DFT results

| Crystal | Functional | Remark | Result |
|---|---|---|---|
| decomposition of adsorbed CCCCC to adsorbed CCC and adsorbed C2 on the Mo(321) surface | rev-vdW-DF2 | this method missed its lab check | activation energy from the adsorbed reactant 0.57 eV |
| dissociative attachment of a free electron to SnH2(AsH3) (gas phase, products SnH(AsH3)⁻ and H) | r2SCAN-D4//ωB97X-D3(BJ) | not checked against measurements | thermochemical onset at 0 K 1.64 eV |